DFT results

## amorphous Al2O3/amorphous InGaZnO4 heterostructure, In atom (bonded to 4 O at 2.07 to 2.29 Å and 1 N at 2.14 Å; bonded to the added N; 1.1 Å into the amorphous InGaZnO4 from the interface) at an O vacancy with added N (charge -1; 2.5 Å into the amorphous InGaZnO4 from the interface) in a stack
r²SCAN ΔSCF on HSE06 geometries results
remark: atoms' shifts narrowly missed their lab check; one small model of the interface; includes a wider rearrangement of the stack
EB(In 3d, with defect) − EB(In 3d, same atom without defect): -0.70 eV

## low-density amorphous structure of InGaZnO4 at 5.24 grams per cubic centimetre, In atom (with a share of the trapped electrons; neighbours O at 2.08, 2.30, 2.40 and 2.42 Å; nearest metal Zn at 2.78 Å; 4.0 Å from the defect) at interstitial H (charge -1; as a hydroxyl; nearest metals Ga at 2.4 Å, Zn at 2.5 Å, Ga at 2.6 Å, Zn at 2.6 Å and Zn at 3.0 Å)
r²SCAN ΔSCF results
remark: not checked against measurements; a learned potential made the glass; metals trap two of the electrons, and in HSE06 such forms are almost never as stable as charge +1; includes a lasting rearrangement of the glass; without the cell's charged background, about 0.2 eV higher per unit of positive charge
In 3d XPS binding energy shift vs. the mean over In atoms in the defect-free film: -0.09 eV

## amorphous In-Ga-Zn oxide (In:Ga:Zn = 3:1:2), In atom (with a share of the trapped electrons; neighbours O at 2.11, 2.22, 2.23 and 2.41 Å; nearest metal In at 2.84 Å; 5.45 Å from the defect) at interstitial H (charge -1; as a hydroxyl; nearest metals Ga at 2.4 Å, In at 2.6 Å, Zn at 2.7 Å, In at 2.7 Å and In at 2.9 Å)
LAK ΔSCF on r²SCAN geometries results
remark: not checked against measurements; a learned potential made the glass; metals trap two of the electrons, and in HSE06 such forms are almost never as stable as charge +1; includes a lasting rearrangement of the glass; without the cell's charged background, about 0.2 eV higher per unit of positive charge
In 3d XPS binding energy shift vs. the mean over In atoms in the defect-free film: -0.09 eV

## glassy In2O3, In atom (with a share of the trapped electrons; neighbours O at 2.06, 2.07, 2.19 and 2.23 Å; nearest metal In at 2.99 Å; 3.21 Å from the defect) at interstitial H (charge -1; as a hydroxyl; nearest metals In at 2.6 Å, In at 2.7 Å, In at 2.7 Å, In at 3.2 Å and In at 3.2 Å)
r²SCAN ΔSCF results
remark: not checked against measurements; a learned potential made the glass; it may ionize in a larger cell; metals trap two of the electrons, and in HSE06 such forms are almost never as stable as charge +1; includes a lasting rearrangement of the glass; without the cell's charged background, about 0.2 eV higher per unit of positive charge
In 3d XPS binding energy shift vs. the mean over In atoms in the defect-free film: -0.52 eV

## amorphous phase of In-Ga-Zn-O with 2:1:1 cation stoichiometry, In atom (neighbours O at 2.09, 2.14, 2.17, 2.23, 2.26 and 2.33 Å; nearest metal In at 3.23 Å), quenched sample no. 5, free of defects
r²SCAN ΔSCF results
remark: not checked against measurements; a learned potential made the glass
In 3d XPS binding energy shift vs. the mean over In atoms in the defect-free film: 0.10 eV

## amorphous phase of In-Ga-Zn-O with 3:2:1 cation stoichiometry, In atom (with a share of the trapped electrons; neighbours O at 2.15, 2.22, 2.26, 2.27 and 2.30 Å; nearest metal In at 2.81 Å; 2.7 Å from the defect) at interstitial H (charge -1; as a hydroxyl; nearest metals Zn at 2.3 Å, Ga at 2.5 Å, In at 2.7 Å, In at 2.7 Å and In at 2.7 Å)
LAK ΔSCF on r²SCAN geometries results
remark: not checked against measurements; a learned potential made the glass; it may ionize in a larger cell; metals trap two of the electrons, and in HSE06 such forms are almost never as stable as charge +1; includes a lasting rearrangement of the glass; without the cell's charged background, about 0.2 eV higher per unit of positive charge
In 3d XPS binding energy shift vs. the mean over In atoms in the defect-free film: -0.52 eV

## amorphous phase of In-Ga-Zn-O with 2:2:1 cation stoichiometry, In atom (with a share of the trapped electrons; neighbours O at 2.11, 2.14 and 2.15 Å; nearest metal Zn at 2.52 Å; 3.75 Å from the defect) at interstitial H (charge -1; as a hydroxyl; nearest metals Ga at 2.7 Å, Zn at 2.7 Å, In at 2.9 Å, In at 2.9 Å and In at 3.1 Å)
HSE06 ΔSCF on r²SCAN geometries results
remark: not checked against measurements; a learned potential made the glass; metals trap two of the electrons, and in HSE06 such forms are almost never as stable as charge +1; without the cell's charged background, about 0.2 eV higher per unit of positive charge
In 3d XPS binding energy shift vs. the mean over In atoms in the defect-free film: -0.45 eV

## amorphous In-Ga-Zn oxide (In:Ga:Zn = 4:2:3), In atom (with a share of the trapped electrons; neighbours O at 2.09, 2.16 and 2.33 Å; nearest metal Zn at 2.63 Å; 4.2 Å from the defect) at interstitial H (charge -1; as a hydroxyl; nearest metals Ga at 2.2 Å, Zn at 2.2 Å, Ga at 2.5 Å, Zn at 2.6 Å and In at 3.1 Å)
HSE06 ΔSCF on r²SCAN geometries results
remark: not checked against measurements; a learned potential made the glass; metals trap two of the electrons, and in HSE06 such forms are almost never as stable as charge +1; includes a lasting rearrangement of the glass; without the cell's charged background, about 0.2 eV higher per unit of positive charge
In 3d XPS binding energy shift vs. the mean over In atoms in the defect-free film: 0.09 eV